Computed values

Formula & Space group & System & Theory & Result \\
\hline
MnFeGe & Pmmn & +1.6% biaxial strain parallel to (001) & GGA-PBEsol & d_max from Fe to its first coordination shell 2.671 Å; ε_zz (z normal to the (001) plane) -1.161 % \\
YMnFeSi2 & F222 & - & GGA-PBEsol & d_max from Fe to its first coordination shell 2.296 Å \\
Fe3CoPtNi7 & Pmmm & -0.5% biaxial strain in the (001) plane & GGA-PBEsol & d_max from Fe to its first coordination shell 2.570 Å; ε_zz (z normal to the (001) plane) 0.579 % \\
FeCuSi & Cmcm & - & GGA-PBEsol & d_max from Fe to its first coordination shell 2.596 Å \\
CaFeSi₂ & Cmcm & under 5 GPa pressure & GGA-PBEsol & d_max from Fe to its first coordination shell 2.314 Å; volume strain ε_V -4.705 % \\
FeCo₃Pd & P1̄ & uniaxial strain ε = +1.5% along [010] & GGA-PBEsol & d_max from Fe to its first coordination shell 2.671 Å; mean strain normal to the load axis -0.468 % \\
MnFe₅CoNi & Immm & +3% biaxial strain parallel to (001) & GGA-PBEsol & d_max from Fe to its first coordination shell 2.445 Å; ε_zz (z normal to the (001) plane) -3.468 % \\
Fe₆CoNi₅ & P2/m & under 3 GPa pressure & GGA-PBEsol & d_max from Fe to its first coordination shell 2.481 Å; volume strain ε_V -1.466 % \\
Fe₃CoNi₈ & Cmmm & - & GGA-PBEsol & d_max from Fe to its first coordination shell 2.477 Å \\